{"compound": "HfSnGeS₄", "space_group": "Pnma, No. 62", "method": "r²SCAN+rVV10", "volume [Å³ per atom]": 23.2}
{"compound": "LiLa2VO6", "space_group": "P-1", "method": "DFT-r2SCAN", "shear modulus [GPa]": 44, "Young's modulus [GPa]": 116}
{"compound": "Sr₂ScGaO₅", "space_group": "Ima2, No. 46", "system": "temperature: 300", "method": "Boltzmann equation in the hybrid HSE06", "mean lattice thermal conductivity at 300 K by the Boltzmann equation in HSE06 [W/(m K)]": 2.88, "lattice thermal conductivity in its worst direction at 300 K by the Boltzmann equation in HSE06 [W/(m K)]": 2.76, "ratio of the best direction's lattice thermal conductivity to the worst's at 300 K by the Boltzmann equation in HSE06": 1.09, "mean width of the phonons, as a share of their frequency, in HSE06 at 300 K [%]": 3.5, "share of the lattice thermal conductivity that is tunnelling between modes at 300 K by the Boltzmann equation in HSE06 [%]": 20.74}
{"compound": "ZrTeSe₂", "space_group": "P2₁/m, No. 11", "system": "carriers: both", "method": "HSE06 with spin-orbit coupling where it matters, averaged at 300 K", "mean hole mass in HSE06 [mₑ]": 0.39}
{"compound": "LiFeTi₂O₆", "space_group": "R3, No. 146", "method": "r²SCAN+U, at 0 K, by one route", "spontaneous polarisation [μC/cm²]": 99.4}
{"compound": "Sc₃Zr₅N₈", "space_group": "R3̄m, No. 166", "method": "DFT (LDA)", "volume [Å³ per atom]": 11.3}
{"compound": "ZnAl₂Zr₇N₁₁", "space_group": "P31m, No. 157", "method": "DFT-r2SCAN", "volume [Å³ per atom]": 12.2}
{"compound": "zirconium titanate", "space_group": "C2/c, No. 15", "method": "r²SCAN+rVV10", "density [g/cm³]": 5.33, "energy above competing phases [meV/atom]": -11, "cohesive energy [eV/atom]": 7.32, "experiment": "ZrTiO4 (orthorhombic, Pbcn): density 5.15 g/cm³ (theoretical density from unit cell)"}
{"compound": "Zr₉S₂", "space_group": "P2₁/c, No. 14", "method": "DFT-r2SCAN", "width of the hyperbolic range of photon energy [eV]": 0.00, "chroma C*": 2, "lightness L*": 80, "redness a*": 1, "yellowness b*": 2, "least plasma energy over polarisations [eV]": 1.59}
{"compound": "CsTiWO4(AsO4)", "space_group": "P3", "method": "an optimally tuned hybrid with spin-orbit coupling", "computed band gap [eV]": 5.96}
{"compound": "xenon difluoride(111) surface", "space_group": "I4/mmm, No. 139", "method": "r²SCAN+rVV10", "surface energy [J/m²]": 0.19}
{"compound": "Li₄Y₂Zr₃N₇", "space_group": "P3̄m1, No. 164", "method": "DFT-r2SCAN", "computed band gap [eV]": 0.00}
{"compound": "LiMn2B7", "space_group": "Pm", "method": "DFT-r2SCAN", "volume [Å³ per atom]": 7.5}
{"compound": "Ge₂ON₂(010) surface", "space_group": "Cmc2₁, No. 36", "method": "DFT-r2SCAN", "remark": "may be polar", "surface energy [J/m²]": 1.80}
{"compound": "rock-salt thorium monophosphide", "method": "r²SCAN, from the Fermi surface", "mean plasma frequency [eV]": 5.68}
{"compound": "CdMn₃In₈O₁₆", "space_group": "P4̄m2, No. 115", "method": "r²SCAN+U", "formation energy [eV per atom]": -1.91}
{"compound": "Be₂SeS", "space_group": "I4̄2d, No. 122", "system": "temperature: 300", "method": "Boltzmann equation in r²SCAN", "mean lattice thermal conductivity in r2SCAN at 300 K [W/(m K)]": 55.5, "lattice thermal conductivity in its worst direction at 300 K by the Boltzmann equation in r2SCAN [W/(m K)]": 52.51, "ratio of the best direction's lattice thermal conductivity to the worst's at 300 K by the Boltzmann equation in r2SCAN": 1.17, "mean width of the phonons, as a share of their frequency, at 300 K by the Boltzmann equation in r2SCAN [%]": 0.30, "share of the lattice thermal conductivity that is tunnelling between modes at 300 K by the Boltzmann equation in r2SCAN [%]": 0.00}
{"compound": "NaMo₂O₄", "space_group": "P1̄, No. 2", "method": "DFT-r2SCAN", "volume [Å³ per atom]": 12.4}
{"compound": "TaNbO₅", "space_group": "Cc, No. 9", "method": "r²SCANh", "electronic permittivity": 5.07, "lowest optical vibration at Γ [cm⁻¹]": 94}
{"compound": "ScPtAs(111) surface", "space_group": "F4̄3m, No. 216", "method": "DFT-r2SCAN", "surface energy [J/m²]": 1.58}
{"compound": "B2AsP", "space_group": "I-42d", "system": "temperature: 300", "method": "DFT-r2SCAN", "lattice thermal conductivity along c at 300 K by the Boltzmann equation in r2SCAN [W/(m K)]": 258.02}
{"compound": "Mg₁₄Ti₇O₁₂N₉", "space_group": "P3̄m1, No. 164", "method": "DFT-r2SCAN", "Young's modulus [GPa]": 369}
{"compound": "Mg₂Zr₄Pt₄Sn₅", "space_group": "R3m, No. 160", "method": "DFT-HSE06", "remark": "without spin-orbit coupling", "computed band gap [eV]": 0.11}
{"compound": "Sc₃Ga₄O₁₀", "space_group": "R3̄m, No. 166", "method": "DFT-r2SCAN", "shear modulus [GPa]": 57, "Young's modulus [GPa]": 143}